DFT results

We ran r²SCAN+rVV10 on a (110)-oriented LaTa$_2$Fe$_3$ surface in P4/mmm (film 8.6 angstroms in thickness) and found that its density of states within about 0.2 eV of the Fermi energy is 0.869 states/eV per atom, its spin polarization around the Fermi energy is -13.47 % and its largest on-site spin moment is 2.480 μB.

When Sc$_3$RhAl$_3$Sn$_2$ in P$\bar{6}$2m is calculated with DFT (r2SCAN) (remark: doubtful), the density of states within about 0.2 eV of the Fermi energy is 0.292 states/eV per atom.

When Hf$_4$AlC$_2$Se in P$\bar{6}$m2 is calculated with vdW-DF3-opt1, the density of states within about 0.2 eV of the Fermi energy is 0.201 states/eV per atom.

When Y2RuF2 (1 0 0) in I4/mmm, #139 (7.0 Å film) is calculated with DFT (r2SCAN), the density of states within about 0.2 eV of the Fermi energy is 0.166 states/eV per atom.

We ran DFT (r2SCAN) on the (010) surface of Cu2GeSeTe2 in Imm2 (12.3 Å film) (remark: doubtful) and found that its density of states within about 0.2 eV of the Fermi energy is 0.270 states/eV per atom.

We ran DFT (r2SCAN) on a (101)-oriented film of RhAuIn$_4$ (≈7-Å-thick layer, film plane {111} in the underlying cubic frame, outermost In exchanged for Al) (remark: doubtful) and found that its density of states within about 0.2 eV of the Fermi energy is 0.568 states/eV per atom.

When a (010)-oriented La$_3$FeAu surface in C2/m (film 5.7 angstroms in thickness) is calculated with DFT (PBEsol), the density of states within about 0.2 eV of the Fermi energy is 0.957 states/eV per atom and the largest on-site spin moment is 0.000 μB.

We ran hybrid DFT (HSE06) on a (100)-oriented film of PdAgF$_4$ (~11 Å thick ({110} of the parent tetragonal lattice)) and found that its density of states within about 0.2 eV of the Fermi energy is 0.117 states/eV per atom.

We ran DFT (PBEsol) on the (010) surface of SrPd2Al in Pmmn (3.4 Å film) (remark: doubtful) and found that its density of states within about 0.2 eV of the Fermi energy is 1.348 states/eV per atom.

When a (101)-oriented Ti$_5$Rh$_4$Pt surface in P4/mmm (film 8.6 angstroms in thickness) is calculated with DFT (r2SCAN), the density of states within about 0.2 eV of the Fermi energy is 0.940 states/eV per atom.

When the (11-20) surface of ZrNb3N4 in P-6m2 (4.5 Å film) is calculated with DFT (r2SCAN), the density of states within about 0.2 eV of the Fermi energy is 0.679 states/eV per atom.

We ran DFT (r2SCAN) on a (111)-oriented Mg$_3$Ga surface in Pm$\bar{3}$m (film 12.5 angstroms in thickness) (remark: doubtful) and found that its density of states within about 0.2 eV of the Fermi energy is 0.372 states/eV per atom.

When MnFe$_2$Ni in P3m1 is calculated with vdW-DF-cx, the density of states within about 0.2 eV of the Fermi energy is 1.544 states/eV per atom, the ⟨v$_F$⟩ is 1.873 10⁵ m/s, the spin polarization around the Fermi energy is -37.30 % and the largest on-site spin moment is 2.817 μB.

When a (110)-oriented Y$_2$PdGe surface in Amm2 (film 11.5 angstroms in thickness) is calculated with rMS-RPBEl, the density of states within about 0.2 eV of the Fermi energy is 0.592 states/eV per atom.

When the (001) surface of Y5GeTe4 in I4/m (9.0 Å film) is calculated with hybrid DFT (HSE06), the density of states within about 0.2 eV of the Fermi energy is 0.384 states/eV per atom.

We ran r²SCAN+SOC on Zr$_4$PtGa in I422 and found that its density of states within about 0.2 eV of the Fermi energy is 0.918 states/eV per atom.

We ran DFT-LDA on a (001)-oriented FePt$_2$ surface in I4$_1$/amd (film 5.7 angstroms in thickness) and found that its density of states within about 0.2 eV of the Fermi energy is 1.113 states/eV per atom and its largest on-site spin moment is 3.258 μB.

We ran hybrid DFT (HSE06) on BaAg2Sn2 in I4/mmm and found that its density of states within about 0.2 eV of the Fermi energy is 0.317 states/eV per atom.

We ran optB86b-vdW on TiIr$_2$In in P4/mmm and found that its density of states within about 0.2 eV of the Fermi energy is 0.440 states/eV per atom and its ⟨v$_F$⟩ is 5.549 10⁵ m/s.

We ran DFT-LDA on LaAuGaAl2 in Imm2 and found that its density of states within about 0.2 eV of the Fermi energy is 0.271 states/eV per atom.

We ran DFT (PBEsol) on a (110)-oriented LaIr$_2$Al$_3$ surface in Cmcm (film 18.5 angstroms in thickness) and found that its density of states within about 0.2 eV of the Fermi energy is 0.511 states/eV per atom.

When a (101)-oriented film of Nb$_5$Al$_3$ (around 11 Å in thickness) is calculated with DFT-LDA, the density of states within about 0.2 eV of the Fermi energy is 0.899 states/eV per atom.

When the (110) surface of TiAuAl in I4mm (10.4 Å film) is calculated with hybrid DFT (HSE06), the density of states within about 0.2 eV of the Fermi energy is 0.518 states/eV per atom.

When a sheet of Sc3CF3 in R-3 (2 layers) is calculated with rVV10, the density of states within about 0.2 eV of the Fermi energy is 0.462 states/eV per atom.

When TiNi$_4$Al$_5$ in P4/mmm is calculated with DFT (PBEsol), the density of states within about 0.2 eV of the Fermi energy is 0.492 states/eV per atom.

We ran DFT (PBEsol) on a (110)-oriented Y$_3$Cu$_4$Zn$_2$ surface in C2/m (film 15.5 angstroms in thickness) and found that its density of states within about 0.2 eV of the Fermi energy is 0.781 states/eV per atom.

When RhCo$_2$Al$_4$ in R$\bar{3}$m is calculated with DFT (PBEsol), the density of states within about 0.2 eV of the Fermi energy is 0.610 states/eV per atom, the Hill shear modulus is 89.96 GPa, the E$_{Hill}$ is 227.4 GPa, the elastic tensor component C$_{11}$ is 299.1 GPa, the elastic tensor component C$_{12}$ is 104.8 GPa and the elastic tensor component C$_{13}$ is 89.76 GPa.

We ran DFT (r2SCAN) on a (100)-oriented HfZrCN surface in I$\bar{4}$m2 (film 4.6 angstroms in thickness) (remark: doubtful) and found that its density of states within about 0.2 eV of the Fermi energy is 0.342 states/eV per atom.

When a (110) film of Hf3Nb2C3N2 (about 9 Å thick (on the ordered crystal's own axes)) is calculated with BEEF-vdW, the density of states within about 0.2 eV of the Fermi energy is 0.297 states/eV per atom.

We ran DFT (r2SCAN) on a (10$\bar{1}$1)-oriented ZrCo$_6$Si$_6$ surface in P6/mmm (film 11.0 angstroms in thickness) and found that its density of states within about 0.2 eV of the Fermi energy is 0.571 states/eV per atom.

We ran DFT (r2SCAN) on a (010)-oriented Ru$_2$Si surface in Pnma (film 6.0 angstroms in thickness) and found that its density of states within about 0.2 eV of the Fermi energy is 0.919 states/eV per atom.

We ran DFT (r2SCAN) on MoPt2 in Immm and found that its density of states within about 0.2 eV of the Fermi energy is 0.602 states/eV per atom and its ⟨v$_F$⟩ is 5.391 10⁵ m/s.